We ran r2SCAN on LuInO3 (Ibca) (temperature: 300) and found that its lattice thermal conductivity along the most conductive direction at room temperature (BTE, r2SCAN) is 10.95 W/m·K, its mean κ_lat at room temperature with no phonon–isotope scattering (r2SCAN phonon BTE) is 10.36 W/m·K, its 4ph scattering rate Γ_4ph normalised by the total rate for heat-carrying modes at room temperature (BTE with r2SCAN force constants) is 3.0 %, its mean free path above which phonons carry half of the heat at room temperature (Boltzmann transport, r²SCAN) is 113.5 nm, its r2SCAN phonon thermal conductivity in the a direction at room temperature from Boltzmann transport theory is 10.95 W/m·K and its κL along b at room temperature (r2SCAN, phonon BTE) is 10.39 W/m·K. We ran r2SCAN on In₂GeS (I-42d, #122) and found that its lattice thermal conductivity along the most conductive direction at room temperature (BTE, r2SCAN) is 8.15 W/m·K. We ran r2SCAN on SrInAlTe₄ (P4/nbm, #125) and found that its lattice thermal conductivity along the most conductive direction at room temperature (BTE, r2SCAN) is 2.30 W/m·K. When Ga₂GeTe (I-42d, #122) is calculated with r²SCAN+rVV10, the lattice thermal conductivity along the most conductive direction at room temperature (BTE, r2SCAN) is 11.05 W/m·K. We ran r2SCAN on SrAgO₂ (C2/m, #12) and found that its lattice thermal conductivity along the most conductive direction at room temperature (BTE, r2SCAN) is 6.55 W/m·K. When CdZn3Te4 (I-42m) (temperature: 300) is calculated with r2SCAN, the lattice thermal conductivity along the most conductive direction at room temperature (BTE, r2SCAN) is 7.82 W/m·K, the mean κ_lat at room temperature with no phonon–isotope scattering (r2SCAN phonon BTE) is 7.86 W/m·K, the 4ph scattering rate Γ_4ph normalised by the total rate for heat-carrying modes at room temperature (BTE with r2SCAN force constants) is 17.6 %, the mean free path above which phonons carry half of the heat at room temperature (Boltzmann transport, r²SCAN) is 170.9 nm, the r2SCAN phonon thermal conductivity in the a direction at room temperature from Boltzmann transport theory is 7.82 W/m·K and the κL along b at room temperature (r2SCAN, phonon BTE) is 7.82 W/m·K. We ran r²SCAN+rVV10 on AgCd₂InS₄ (Pmn2₁, #31) (temperature: 300) and found that its lattice thermal conductivity along the most conductive direction at room temperature (BTE, r2SCAN) is 1.95 W/m·K, its mean κ_lat at room temperature with no phonon–isotope scattering (r2SCAN phonon BTE) is 1.89 W/m·K, its 4ph scattering rate Γ_4ph normalised by the total rate for heat-carrying modes at room temperature (BTE with r2SCAN force constants) is 32.9 %, its mean free path above which phonons carry half of the heat at room temperature (Boltzmann transport, r²SCAN) is 40.3 nm, its r2SCAN phonon thermal conductivity in the a direction at room temperature from Boltzmann transport theory is 1.80 W/m·K and its κL along b at room temperature (r2SCAN, phonon BTE) is 1.88 W/m·K. When CdAl4Sb4S (R3m) is calculated with r²SCAN+rVV10, the lattice thermal conductivity along the most conductive direction at room temperature (BTE, r2SCAN) is 15.17 W/m·K. When W₃Se₅S (C2/m, #12) (temperature: 300) is calculated with r²SCAN+rVV10, the lattice thermal conductivity along the most conductive direction at room temperature (BTE, r2SCAN) is 58.74 W/m·K, the mean κ_lat at room temperature with no phonon–isotope scattering (r2SCAN phonon BTE) is 41.43 W/m·K, the 4ph scattering rate Γ_4ph normalised by the total rate for heat-carrying modes at room temperature (BTE with r2SCAN force constants) is 1.9 %, the mean free path above which phonons carry half of the heat at room temperature (Boltzmann transport, r²SCAN) is 187.6 nm, the r2SCAN phonon thermal conductivity in the a direction at room temperature from Boltzmann transport theory is 58.74 W/m·K and the κL along b at room temperature (r2SCAN, phonon BTE) is 56.82 W/m·K. We ran r2SCAN on MgSn(BO₃)₂ (R-3, #148) and found that its lattice thermal conductivity along the most conductive direction at room temperature (BTE, r2SCAN) is 17.65 W/m·K. When NaGe₂N₃ (Cmc2₁, #36) is calculated with r2SCAN, the lattice thermal conductivity along the most conductive direction at room temperature (BTE, r2SCAN) is 32.78 W/m·K. When CaNb2O4 (Pbcm) is calculated with r2SCAN, the lattice thermal conductivity along the most conductive direction at room temperature (BTE, r2SCAN) is 34.39 W/m·K and the r2SCAN lattice thermal conductivity for 50 nm grains normalized to the bulk value at room temperature is 43.5 %. We ran r2SCAN on AgGaTeSe (I2₁2₁2₁, #24) and found that its lattice thermal conductivity along the most conductive direction at room temperature (BTE, r2SCAN) is 0.77 W/m·K. We ran r2SCAN on ordered BeGe₀.₅Si₀.₅As₂ (I-4, #82) and found that its lattice thermal conductivity along the most conductive direction at room temperature (BTE, r2SCAN) is 59.16 W/m·K. When PbS₂ (lead disulfide) (P-3m1, #164) is calculated with r²SCAN+rVV10, the lattice thermal conductivity along the most conductive direction at room temperature (BTE, r2SCAN) is 5.51 W/m·K. When Mg₂Ge₃O₈ (P6₃mc, #186) (temperature: 300) is calculated with r2SCAN, the lattice thermal conductivity along the most conductive direction at room temperature (BTE, r2SCAN) is 15.52 W/m·K, the mean κ_lat at room temperature with no phonon–isotope scattering (r2SCAN phonon BTE) is 13.78 W/m·K, the 4ph scattering rate Γ_4ph normalised by the total rate for heat-carrying modes at room temperature (BTE with r2SCAN force constants) is 2.0 %, the mean free path above which phonons carry half of the heat at room temperature (Boltzmann transport, r²SCAN) is 60.7 nm, the r2SCAN phonon thermal conductivity in the a direction at room temperature from Boltzmann transport theory is 15.52 W/m·K and the κL along b at room temperature (r2SCAN, phonon BTE) is 15.52 W/m·K. When Sr5NbN5 (Pbcm) is calculated with r2SCAN, the lattice thermal conductivity along the most conductive direction at room temperature (BTE, r2SCAN) is 2.99 W/m·K. We ran r2SCAN on spinel CdIn2O4 (Fd-3m) (temperature: 300) and found that its lattice thermal conductivity along the most conductive direction at room temperature (BTE, r2SCAN) is 16.56 W/m·K, its mean κ_lat at room temperature with no phonon–isotope scattering (r2SCAN phonon BTE) is 16.69 W/m·K, its 4ph scattering rate Γ_4ph normalised by the total rate for heat-carrying modes at room temperature (BTE with r2SCAN force constants) is 4.9 %, its mean free path above which phonons carry half of the heat at room temperature (Boltzmann transport, r²SCAN) is 168.9 nm, its r2SCAN phonon thermal conductivity in the a direction at room temperature from Boltzmann transport theory is 16.56 W/m·K and its κL along b at room temperature (r2SCAN, phonon BTE) is 16.56 W/m·K. We ran r2SCAN on ScAlCO (R-3m, #166) (temperature: 300, grain: 20) and found that its lattice thermal conductivity along the most conductive direction at room temperature (BTE, r2SCAN) is 17.48 W/m·K, its mean κ_lat at room temperature with no phonon–isotope scattering (r2SCAN phonon BTE) is 17.29 W/m·K, its 4ph scattering rate Γ_4ph normalised by the total rate for heat-carrying modes at room temperature (BTE with r2SCAN force constants) is 4.9 %, its mean free path above which phonons carry half of the heat at room temperature (Boltzmann transport, r²SCAN) is 73.7 nm, its r2SCAN phonon thermal conductivity in the a direction at room temperature from Boltzmann transport theory is 17.48 W/m·K and its κL along b at room temperature (r2SCAN, phonon BTE) is 17.48 W/m·K. We ran r2SCAN on Cu₂ZnSiSe₃S (P1, #1) (temperature: 300) and found that its lattice thermal conductivity along the most conductive direction at room temperature (BTE, r2SCAN) is 4.77 W/m·K, its mean κ_lat at room temperature with no phonon–isotope scattering (r2SCAN phonon BTE) is 4.62 W/m·K, its 4ph scattering rate Γ_4ph normalised by the total rate for heat-carrying modes at room temperature (BTE with r2SCAN force constants) is 11.7 %, its mean free path above which phonons carry half of the heat at room temperature (Boltzmann transport, r²SCAN) is 134.8 nm, its r2SCAN phonon thermal conductivity in the a direction at room temperature from Boltzmann transport theory is 4.67 W/m·K and its κL along b at room temperature (r2SCAN, phonon BTE) is 4.55 W/m·K. When Mg₄TiN₄ (P-1, #2) is calculated with r2SCAN, the lattice thermal conductivity along the most conductive direction at room temperature (BTE, r2SCAN) is 14.62 W/m·K. When In₂GeTe (I-42d, #122) is calculated with r2SCAN, the lattice thermal conductivity along the most conductive direction at room temperature (BTE, r2SCAN) is 5.72 W/m·K and the r2SCAN isotope effect P = (κ_pure − κ_nat)/κ_nat on the lattice thermal conductivity at room temperature is 1.18 %. We ran r2SCAN on MgIn₂N₂ (R-3m, #166) and found that its lattice thermal conductivity along the most conductive direction at room temperature (BTE, r2SCAN) is 9.87 W/m·K. We ran r2SCAN on LiSbTeO₆ (R3, #146) (temperature: 300) and found that its lattice thermal conductivity along the most conductive direction at room temperature (BTE, r2SCAN) is 23.18 W/m·K, its mean κ_lat at room temperature with no phonon–isotope scattering (r2SCAN phonon BTE) is 19.50 W/m·K, its 4ph scattering rate Γ_4ph normalised by the total rate for heat-carrying modes at room temperature (BTE with r2SCAN force constants) is 7.4 %, its mean free path above which phonons carry half of the heat at room temperature (Boltzmann transport, r²SCAN) is 57.2 nm, its r2SCAN phonon thermal conductivity in the a direction at room temperature from Boltzmann transport theory is 17.35 W/m·K and its κL along b at room temperature (r2SCAN, phonon BTE) is 17.35 W/m·K. When K₂ZnSnTe₄ (I-42m, #121) is calculated with r2SCAN, the lattice thermal conductivity along the most conductive direction at room temperature (BTE, r2SCAN) is 2.19 W/m·K. We ran r2SCAN on enargite-type copper(I) tetrathiophosphate and found that its lattice thermal conductivity along the most conductive direction at room temperature (BTE, r2SCAN) is 5.87 W/m·K. We ran r²SCAN+rVV10 on CdGaSbTe (R3m, #160) and found that its lattice thermal conductivity along the most conductive direction at room temperature (BTE, r2SCAN) is 7.38 W/m·K. We ran r2SCAN on ordered Cd₀.₂Zn₀.₈O (I-4m2, #119) and found that its lattice thermal conductivity along the most conductive direction at room temperature (BTE, r2SCAN) is 18.98 W/m·K. We ran r2SCAN on stannite Cu₂CdSiTe₄ (temperature: 300) and found that its lattice thermal conductivity along the most conductive direction at room temperature (BTE, r2SCAN) is 5.29 W/m·K, its mean κ_lat at room temperature with no phonon–isotope scattering (r2SCAN phonon BTE) is 4.98 W/m·K, its 4ph scattering rate Γ_4ph normalised by the total rate for heat-carrying modes at room temperature (BTE with r2SCAN force constants) is 16.6 %, its mean free path above which phonons carry half of the heat at room temperature (Boltzmann transport, r²SCAN) is 105.7 nm, its r2SCAN phonon thermal conductivity in the a direction at room temperature from Boltzmann transport theory is 5.29 W/m·K and its κL along b at room temperature (r2SCAN, phonon BTE) is 5.29 W/m·K. We ran r2SCAN on SrTeO₃ (strontium tellurite) (R-3, #148) and found that its lattice thermal conductivity along the most conductive direction at room temperature (BTE, r2SCAN) is 1.03 W/m·K. We ran r²SCAN+rVV10 on Sn₅O₆ (P2₁/c, #14) and found that its lattice thermal conductivity along the most conductive direction at room temperature (BTE, r2SCAN) is 6.38 W/m·K. When ordered AuIn₀.₅Ga₀.₅O₂ (P-3m1, #164) is calculated with r2SCAN, the lattice thermal conductivity along the most conductive direction at room temperature (BTE, r2SCAN) is 21.22 W/m·K.